Simulation summary

The O primary knock-on atom (PKA) in InGaZnO4 (IGZO) (layered Ga/Zn-ordered phase, axes b < a < c, first shell 2 Ga and 2 Zn, N = 182, 0 K, initial velocity along [0.73 1 0.09], 38° from the nearest neighbour bond, O atom 3.2 Å along the track at 0.5 Å impact parameter, one trajectory, recoil energy 15.7 eV) was studied in PBEsol on r2SCAN geometries (remark: not checked against measurements; may be off, as a trajectory didn't conserve energy well; may depend on the k-points and the cell's size), where its trajectory's peak potential energy above that of the defect-free crystal equals 10.56 eV.